{"compound": "Ni2GeSi(010) slab", "space_group": "Pmc2_1", "system": "11.3 Å thin film", "method": "DFT-r2SCAN", "mean distance to the nearest neighbour [Å]": 2.280, "distance between the film's outermost nuclei [Å]": 10.01, "shortest distance between two atoms [Å]": 2.204}
{"compound": "Zr2PtSi2Ge", "space_group": "Pmn21", "system": "(100) surface, 4.0 Å film", "method": "DFT-r2SCAN", "mean distance to the nearest neighbour [Å]": 2.550, "distance between the film's outermost nuclei [Å]": 2.563, "shortest distance between two atoms [Å]": 2.401}
{"compound": "Fe-Pt-Zn compound FePt5Zn4", "space_group": "P4/mmm", "system": "(110) facet, 6.0 Å thin film", "method": "DFT-r2SCAN", "mean distance to the nearest neighbour [Å]": 2.617, "distance between the film's outermost nuclei [Å]": 4.316, "shortest distance between two atoms [Å]": 2.586}
{"compound": "Re2SSeTe2", "space_group": "P-1", "system": "two-dimensional (2D) nanosheet, 3L", "method": "r2SCAN+D3(BJ)", "mean distance to the nearest neighbour [Å]": 2.480, "height between the outermost atoms [Å]": 16.53, "mean spacing of the layers [Å]": 6.542}
{"compound": "PbSnS2 (lead tin sulfide)", "space_group": "Pmmn", "system": "(100) facet, 8.2 Å thin film", "method": "DFT-PBEsol", "mean distance to the nearest neighbour [Å]": 2.642, "distance between the film's outermost nuclei [Å]": 6.461, "shortest distance between two atoms [Å]": 2.603}
{"compound": "Sr-Ca-Zn-Ga compound SrCa2Zn2Ga2", "space_group": "R-3m", "system": "(11-20) facet, 6.7 Å thin film", "method": "DFT-r2SCAN", "mean distance to the nearest neighbour [Å]": 2.807, "distance between the film's outermost nuclei [Å]": 5.681, "shortest distance between two atoms [Å]": 2.528}
{"compound": "Y3PTe2", "system": "film, in (10-10) orientation,, around 11 Å in thickness, indices relative to the ordered structure's axes, outermost Te exchanged for S", "method": "DFT-PBEsol", "mean distance to the nearest neighbour [Å]": 2.761, "height between the outermost atoms [Å]": 8.919, "distance from a replaced site to the nearest atom of the rest of the film [Å]": 2.590}
{"compound": "AuAg5", "space_group": "P-62m", "system": "(10-10) surface, 12.9 Å film", "method": "DFT-r2SCAN", "mean distance to the nearest neighbour [Å]": 2.830, "distance between the film's outermost nuclei [Å]": 11.38, "shortest distance between two atoms [Å]": 2.800}
{"compound": "SnNb4C2P(11-20) slab", "space_group": "P-6m2", "system": "6.5 Å thin film", "method": "DFT-r2SCAN", "mean distance to the nearest neighbour [Å]": 2.276, "distance between the film's outermost nuclei [Å]": 5.392, "shortest distance between two atoms [Å]": 2.086}
{"compound": "Mg-Pt-Pd-Au compound Mg4Pt2PdAu", "space_group": "R-3m", "system": "(10-10) facet, 3.9 Å thin film", "method": "DFT-r2SCAN", "mean distance to the nearest neighbour [Å]": 2.598, "distance between the film's outermost nuclei [Å]": 3.027, "shortest distance between two atoms [Å]": 2.522}
{"compound": "HfTiS4 (hafnium titanium sulfide)", "space_group": "P2_1", "system": "(100) facet, 5.8 Å thin film", "method": "DFT-HSE06", "mean distance to the nearest neighbour [Å]": 2.391, "distance between the film's outermost nuclei [Å]": 3.316, "shortest distance between two atoms [Å]": 2.308}
{"compound": "potassium tetrafluoropalladate(II) (K2PdF4)", "space_group": "C2/m", "system": "(110) facet, 10.0 Å thin film", "method": "DFT-HSE06", "mean distance to the nearest neighbour [Å]": 2.152, "distance between the film's outermost nuclei [Å]": 8.786, "shortest distance between two atoms [Å]": 1.951}